Calculated properties

compound & space group & system & measured & functional & remark & result \\
\hline
CuAu-ordered In$_{0.5}$Ga$_{0.5}$P & - & temperature: 300 & - & r²SCAN & - & phonon thermal conductivity along the c axis at room temperature from r2SCAN Boltzmann transport calculations 52.29 W/(m·K) \\
orthorhombic tantalum oxide nitride & Pmn2$_1$ & - & - & r²SCAN & - & density 9.90 g/cm³; energy relative to competing phases 129 meV/atom; cohesive energy 7.25 eV atom⁻¹ \\
cubic Ba$_4$Cu$_4$Sn$_{19}$ & I$\bar{4}$3m & - & - & r²SCAN+rVV10 & - & heat of formation -0.29 eV atom⁻¹ \\
trigonal BSb$_3$N & P321 & - & - & GGA-PBEsol & - & magnetic moment per atom 0.00 μB/atom \\
defect chalcopyrite zinc gallium sulfide & - & - & density 3.7 g/cm³ & r²SCAN & - & density 3.77 g/cm³; energy relative to competing phases -30 meV/atom; cohesive energy 3.58 eV atom⁻¹ \\
triclinic Nd$_2$Zr$_3$O$_9$ & P$\bar{1}$ & - & - & r²SCAN & without LO-TO splitting & highest phonon wavenumber at q = 0 (without LO–TO splitting) 774 cm-1 \\
(011) orthorhombic Zr$_4$O$_5$N$_2$ surface & Aea2 & - & - & r²SCAN & - & specific surface energy 1.38 J/m² \\
cubic Ca$_2$FePdH$_6$ & Fm$\bar{3}$m & temperature: 600, bands: hse06, doping: 21 & - & Boltzmann transport at a constant relaxation time (r²SCAN's bands fitted to HSE06's, with spin-orbit coupling) & - & S (p-type, 10²¹ cm⁻³, 600 K, constant τ) 209 uV/K; conductivity effective mass m*$_c$ at 600 K for a hole concentration of 10²¹ cm⁻³ 0.80 m_e; Fermi surface complexity factor at a hole concentration of 10²¹ cm⁻³ and 600 K 16.6; maximum p-type power factor at 600 K (τ = 10 fs) 154.1 μW/(cm K²); maximum p-type power factor along the best axis at 600 K (τ = 10 fs) 154.1 μW/(cm K²); best-to-worst-axis S²σ ratio at 600 K, at the hole concentration that maximizes the best-axis S²σ 1.0 \\